DFT results

Compound; Symmetry; System; Functional; Remark; Magnetic moment [μB per atom]
MgTaCo2; Fm-3m; -; AM05; doubtful: the smearing may have much effect on the result; 0.15
LaRu2FeO6; R3; -; rSCAN; -; 0.48
Tl2NiCl5; I4mm; -; DFT (LDA); -; 0.12
PuTl3; Pm-3m; -; r²SCAN+SOC; -; 0.00
rhombohedral V2O3; -; -; DFT (LDA); -; 0.37
Gd2Rh3Al; R-3m; at 2.5 GPa; DFT (r2SCAN); -; 2.38
SrNiPt3S5O3; Cm; -; r²SCAN+rVV10; -; 0.15
Mg2FeO4; Cmmm; spins up-up-down; HSEsol; -; 0.10